Q: What does r2SCAN+U give for Na2NiSnF8 [Cmmm]?
A: The electron effective mass is 0.82 m_e.